DFT results

Task: estimate the GGA-PBE result for Pb2WO5 in Pnma.
Answer: volume 15.0 Å³/atom

Task: estimate the GGA-PBEsol result for BaCaCd2Si2 in Pmm2, orthorhombic.
Answer: volume 26.5 Å³/atom